Calculated properties

DFT-HSE06 gives a Si vacancy with N in place of C beside it near the interface of nitrided SiO2 on the polar faces of 4H-SiC (3.2 Å into the 4H-SiC from interface 1, the Si face, (0001), of 4H-SiC against nitrided SiO2) (remark: one site in one model; a broken-symmetry spin state; this method missed its lab check) a 0/-1 CTL referenced to the 4H-SiC VBM of 1.51 eV. TASK predicts that the carbon interstitial (C_i) in the vicinity of the Al2O3–4H-SiC(0001) interface (depth 4.0 Å in the amorphous Al2O3 from interface 2 with the C-face (000-1) 4H-SiC, bonds to 1 Al and 2 O when charged +2, to 5 Al when charged -4) (remark: one site in one model; a metastable level in HSE06; includes a wider rearrangement of the stack; not converged with the cell's size; its depth differs with its charge; the same calculation in HSE06 missed its lab check) has a -1/-2 CTL referenced to the 4H-SiC VBM of 1.16 eV and a -2/-3 CTL referenced to the 4H-SiC VBM of 1.76 eV.